| Crystal | Space group | Case | Theory | Remark | Result |
|---|---|---|---|---|---|
| Al adatom on Al/Y-terminated C15 Al2Y(110) | - | unreconstructed surface, lowest-energy termination | RPBE | not checked against measurements; uses lower magnetic states in which it wasn't relaxed; this ideal face wouldn't be stable in equilibrium | E_form^eff (T = 300 °C, vs. bulk crystal at exact stoichiometry) -0.08 eV |
| bare TiN(100) surface relative to an amorphous Si₃N₄ surface with NH₂ and NH densities of 4.3 and 4.3 nm⁻² | - | initial uptake of RuO4 after the inhibitor CF3COOH (100 Pa; a layer with a one-molecule gap in each cell wherever it stays), at 10 Pa precursor | transition-state theory on r²SCAN+rVV10 (no better than guessing on published processes) | this method missed its lab check on sticking probabilities; first steps on ideal surfaces, not a film's selectivity; one patch of a glass that a learned potential made; the slab has a lower form; this approach missed its lab check on selectivity; uptake on Si3N4 is rough; uptake on TiN(100) is rough | decimal log of the ratio of uptake rates on TiN(100) and on Si₃N₄ at 150 °C 52.7; decimal log of the ratio of uptake rates on TiN(100) and on Si₃N₄ at 250 °C 43.2; decimal log of the ratio of uptake rates on TiN(100) and on Si₃N₄ at 350 °C 36.8 |
| baddeleyite-type HfO₂ | - | interstitial nitrogen, charge state +1, C1 symmetry | DFT (r2SCAN) | - | defect bond length d_N-O (shortest) 1.462 Å; net integrated spin magnetization 0 Bohr magnetons |
| N on O's site in amorphous In-Ga oxide (In:Ga = 2:1) | - | at an O site originally bonded to In at 2.08 Å, In at 2.14 Å, In at 2.15 Å, In at 2.40 Å, Fermi level at the conduction band minimum, against ½N2 and ½O2 | DD-PBE0 | a learned potential made the glass; not checked against measurements, and a related check on crystals missed; a single hole may be bound too weakly; one site in one model | defect formation energy E^f[X^q] for q = 0 4.77 eV |
| CHNH₂* dissociation to CHNH* + H* at the (101̄1) surface of ruthenium | - | - | harmonic transition-state theory on RPBE//rev-vdW-DF2 | - | log10(k_1/s⁻¹), forward step, T = 200 °C 5.8; log10(k_1/s⁻¹), forward step, T = 300 °C 7.1; log10(k_1/s⁻¹), forward step, T = 400 °C 8.0; log10(k_rev/s⁻¹) at 300 °C, per site at unit coverages 0.5 |
| H_i defect in amorphous In-Ga-Zn oxide, cation ratio In:Ga:Zn = 2:3:1 | - | 174-atom supercell, sample 7 | HISS | a learned potential made the glass; the activation energy is too high, to judge by measurements | percolation barrier for migration, referenced to the deepest site, charge +1 1.58 eV |
| amorphous InGaZnO_x (In/Ga/Zn molar ratio 2/1/2) | - | In atom (bonded to 6 O; 3.91 Å from the defect) at an O vacancy holding two H (charge +2; as one H on metal and a hydroxyl; the missing O was bonded to 3 In and 1 Ga; nearest metals Ga at 1.8 Å, In at 2.3 Å, In at 2.5 Å, In at 2.5 Å and Ga at 3.6 Å) | HSE06 on r²SCAN geometries | such values missed their lab check, which had only other elements; a learned potential made the glass | ¹¹⁵In NQCC (C_Q) -136 MHz |
| wurtzite ZnO | P63mc | As on O's site, charge -1 | DFT (PBEsol) | - | on-site spring constant k_min of arsenic in the most compliant direction 14.4 eV/Å²; on-site force constant of As along the intermediate principal axis 14.4 eV/Å²; As self-force constant along the stiffest principal axis 14.6 eV/Å² |
| Si-site Ni at the (110) twin boundary in NiSi (MnP structure type) | - | antisite on the Si sublattice, 3.3 Å from the boundary plane, areal density 1/0.68 nm⁻² | DFT (r2SCAN) | not checked against measurements | solute segregation energy, referenced to a substitutional site in bulk NiSi (negative values favour segregation) -0.15 eV |
| amorphous InGaZnO_x (In/Ga/Zn molar ratio 2/1/1) | - | O atom (bonded to 1 In, 1 Ga and 1 Zn at 1.84 to 2.01 Å), quenched structure 5, no defects | LAK on r²SCAN geometries | such values missed their lab check; a learned potential made the glass | ¹⁷O C_Q 5.31 MHz |
| fragmentation of the Si(CH₃)₂(OC(CH₃)(CHC(CH₃)(O))) adsorbate into surface-bound Si(CH₃)(OC(CH₃)(CHC(CH₃)(O))) and CH₃ species on the nickel (111) surface | - | - | rev-vdW-DF2 | this method missed its lab check | barrier height from the adsorbed reactant to the transition state 0.42 eV |
| an adlayer of OH on Si/Ti-terminated Ti5Si3(0001) | - | 1.44 nm² cell | optB88-vdW//rev-vdW-DF2 | not checked against measurements; its magnetic state may differ from rev-vdW-DF2's | mean reaction energy per adsorbate for forming the adlayer from H₂O(g) and H₂(g), at 4.2 nm⁻² -1.84 eV; mean reaction energy per adsorbate for forming the adlayer from H₂O(g) and H₂(g), at 6.3 nm⁻² -1.58 eV |
| La₂BiO₂ | I4/mmm | r²SCAN geometry | DFT (r2SCAN) | - | ρ₀λ product along a (constant mean free path approximation) 19.1 ×10⁻¹⁶ Ω m²; resistivity–mean free path product for transport along c, constant-λ approximation 17900 ×10⁻¹⁶ Ω m²; product of bulk resistivity and electron mean free path ρ_0λ (constant λ, conductivity averaged over directions) 28.7 ×10⁻¹⁶ Ω m² |
| single adsorbed N atom on Si-terminated PtSi(011), cell axes ordered b < a < c | - | - | rev-vdW-DF2 | the surface itself rearranges | minimum adsorbate–surface N–Si distance 1.70 Å |
| transition state of the gas-phase protolysis Ir(acac)(cod) + N2H4 → Ir(NH2NH)(cod) + Hacac | - | singlet path; Hacac: acetylacetone (enol), acac: acetylacetonate, cod: 1,5-cyclooctadiene | ωB97X-D3(BJ) | - | forming H–O bond length 1.00 Å; Mayer bond order of the incipient H···O bond 0.76 |
| amorphous gallium-zinc oxide (1:1 Ga:Zn) | - | Ga atom (neighbours O at 1.82, 1.83, 1.84 and 2.10 Å; nearest metal Ga at 2.83 Å; 2.32 Å from the defect) at an O vacancy (charge +1; the missing O was bonded to 3 Ga; nearest metals Ga at 1.9 Å, Ga at 2.3 Å, Zn at 2.8 Å, Ga at 3.0 Å and Zn at 3.4 Å) | HSE06 on r²SCAN geometries | not checked against measurements; a learned potential made the glass; this method's Ga and In couplings were 30 to 70% too small in two measured radicals; the isotropic part lacks core polarization; this form is never the stable one in HSE06 | Fermi contact term of the ⁶⁹Ga nucleus 59.9 MHz; gallium-69 principal hyperfine value of least magnitude 55.3 MHz; principal ⁶⁹Ga hyperfine coupling constant of intermediate magnitude 55.5 MHz; ⁶⁹Ga hyperfine principal value (largest in magnitude) 68.7 MHz |
| vacancy-compensated Sc-doped Hf₀.₅Zr₀.₅O₂ (monoclinic, P21/c) with 6.25% Sc on cation sites and 1.56% vacancies on O sites | - | coherent with the (001) plane of the polar phase at 0% biaxial strain, in its own most stable orientation, one SQS supercell (Hf₁₅Zr₁₅Sc₂O₆₃) | HSE06 on r²SCAN+rVV10 geometries | not checked against measurements | calculated band gap E_g (counting any defect levels) 5.11 eV |
| amorphous form of InGaZnO₄ | - | In atom (bonded to 6 O; 3.20 Å from the defect) at interstitial H (charge -1; as H on metal; nearest metals Ga at 1.6 Å, Zn at 2.9 Å, Ga at 3.2 Å, In at 3.2 Å and Ga at 3.3 Å) | LAK on r²SCAN geometries | such values missed their lab check, which had only other elements; a learned potential made the glass; usually not the lowest form at this charge | ¹¹⁵In NQCC (C_Q) 403 MHz |
| gas-phase dissociative ionization e⁻ + ZnMe(NSi2H6) → ZnMe + NSi2H6⁺ (rearranged) + 2 e⁻ | - | - | CCSD(T)//ωB97X-D3(BJ) | not checked against measurements | thermochemical threshold at 0 K 10.09 eV |
| isolated neutral Li–Se atom pair | - | for the lowest-energy unrestricted determinant found | scalar-relativistic r²SCAN | - | expectation value of S² at a separation of 0.1 Å 0.75; expectation value of S² at a separation of 0.125 Å 0.75; expectation value of S² at a separation of 0.15 Å 0.75; expectation value of S² at a separation of 0.2 Å 0.75; expectation value of S² at a separation of 0.25 Å 0.75; expectation value of S² at a separation of 0.3 Å 0.75 |
| perovskite SrTiO₃ with 1 Ti replaced by Sn in a supercell of 8 formula units | - | stress-free, space group R3, pseudocubic axes a ≤ b ≤ c, single domain at 0 K and fixed strain | r²SCAN+rVV10 with PBEsol's Born charges and ε∞ | this method missed its lab check; the cell is polar, so this may be a frozen ferroelectric's response; omits the quantum motion that keeps real SrTiO3 non-polar | static relative permittivity ε_r (lowest principal value) 118; intermediate principal static dielectric constant 170; largest principal zero-frequency dielectric constant 170 |
| amorphous Si₃N₄ with 4.3×10¹⁴ cm⁻² NH₂ and 4.3×10¹⁴ cm⁻² NH | - | reaction N-[C2H6ClSi]* + Ru(EtCp)2 → N-Ru(EtCp)* + [C2H6ClSi]EtCp (Ru(EtCp)2 = bis(ethylcyclopentadienyl)ruthenium) at a full inhibitor layer of dichlorodimethylsilane (bound by SiMe2Cl2 + H* → SiC2H6Cl* + HCl; 2.6 per nm²), supercell area 1.16 nm², p_gas = 10 Pa | transition-state theory on ωB97M-V//r²SCAN+rVV10 | not checked against measurements; from a constrained structure, not a true saddle; its edge-sharing tetrahedra may be unusually reactive; one patch of a glass that a learned potential made; the slab has a lower form; with estimated vibrations | log10(k/s⁻¹) from the adsorbed state at 250 °C -47.0 |
| chlorine-passivated (2×1) reconstruction of the germanium (001) surface, outside the reaction site | - | reaction SiH4(g) → SiH3* + H* (dissociative adsorption) at the two atoms of one dimer (bare Ge and bare Ge), surface supercell of 2.56 nm² | r²SCAN+rVV10 | this method missed its lab check on barriers | E_TS relative to separated reactants 0.01 eV; reverse activation barrier E_a(rev) 1.77 eV |
| Sb adatom on a free-standing 1H-NbS₂ monolayer with a V_S2 column vacancy (top and bottom S of the same column missing) | - | - | r²SCAN+rVV10 on rev-vdW-DF2 geometries | this method missed its lab check; noisy, as this method makes the sheet falsely magnetic | binding energy at the global-minimum site with respect to the free atom, positive if bound 3.03 eV; transition-state energy relative to the isolated atom, for passage through the sheet -1.92 eV; energy at the most stable site relative to an adatom on the pristine sheet -0.74 eV; transition-state energy for passing through the sheet, relative to an adatom on the pristine sheet 0.37 eV |